{"compound": "La5Pd3", "space_group": "I4/mcm", "method": "r2SCAN", "density [g/cm³]": 7.51, "energy above competing phases [meV/atom]": 77, "cohesive energy [eV/atom]": 4.57, "states at Fermi level [per eV per atom]": 1.20}